an O vacancy with added S near the interface of amorphous HfO2 on amorphous In2O3 (0.0 Å into the amorphous HfO2 from interface 1) was studied in TASK (remark: one site in one model; a metastable level in HSE06; the glass itself may hold the carrier; the defect moves or rebonds away from this site; includes a wider rearrangement of the stack; an unsure charge correction; its depth differs with its charge; the same calculation in HSE06 missed its lab check), where its ε(+6/+5) − E<sub>VBM</sub>, a-In<sub>2</sub>O<sub>3</sub> equals 1.86 eV.